According to optB86b-vdW, CuNi2Si in P4/mmm has a ΔH_f of -0.3 eV atom⁻¹.
According to LAK, Sn2Sb2Te4Se in Cm (remark: doubtful: it includes the strain energy of another functional's geometry) has a ΔH_f of -0.1 eV atom⁻¹.
According to hybrid DFT (HSE06), CuAu-ordered CuGaSe2 has a ΔH_f of -0.6 eV atom⁻¹. Experimentally, CuGaSe2 (I-42d) has a formation enthalpy of -316.6 kJ/mol.
According to PET-MAD-S 1.6 (machine-learned potential), Si2Te3 in P-31m (remark: doubtful: it includes the strain energy of another functional's geometry) has a ΔH_f of 0.0 eV atom⁻¹. In experiments on Si2Te3 (P-31c), the formation enthalpy is -18.3 kcal/mol (mass spectrometry of vapour).
According to rVV10, MgSb2F12 in P-1 has a ΔH_f of -2.6 eV atom⁻¹.
According to DFT (r2SCAN), TeO3 in P6322 (remark: doubtful: two programs disagree under PBEsol) has a ΔH_f of -0.9 eV atom⁻¹. In experiments on TeO3 (R-3c), the formation enthalpy is -348 kJ/mol (298 K).
At the PET-OMat-S (machine-learned potential) level, CaZnLaAg in P4mm shows a ΔH_f of -0.3 eV atom⁻¹.
At the DFT (r2SCAN) level, TaAgPtNi in I-4m2 shows a ΔH_f of -0.1 eV atom⁻¹.
According to DFT (r2SCAN), Bi2S2Se in Immm has a ΔH_f of -0.4 eV atom⁻¹.
According to DFT (LDA), WRuNi2 in I-4m2 (remark: doubtful: it includes the strain energy of another functional's geometry) has a ΔH_f of -0.1 eV atom⁻¹.
According to DFT (r2SCAN), SrCaPd2O6 in Amm2 has a ΔH_f of -1.6 eV atom⁻¹.
According to SevenNet-0 (machine-learned potential), TaZr2 in P6/mmm has a ΔH_f of 0.2 eV atom⁻¹.